{"compound": "amorphous InGaZnO4", "system": "Zn atom (bonded to 5 O; to 4 O without the defect; 2.61 Å from the defect) at an O vacancy holding two H (charge +2; as one H on metal and a hydroxyl; the missing O was bonded to 2 In, 1 Ga and 1 Zn; nearest metals Ga at 2.0 Å, In at 2.2 Å, Zn at 2.5 Å, In at 2.5 Å and Zn at 3.2 Å)", "method": "r2SCAN", "remark": "not checked against measurements; a learned potential made the glass; without the cell's charged background, about 0.2 eV higher per unit of positive charge; with the core hole its sign may differ", "initial-state Zn 1s core-level shift (CLS) from the mean Zn binding energy in the defect-free film [eV]": 0.23, "Zn 1s BE shift (initial state only, same atom, defective minus pristine) [eV]": -0.24}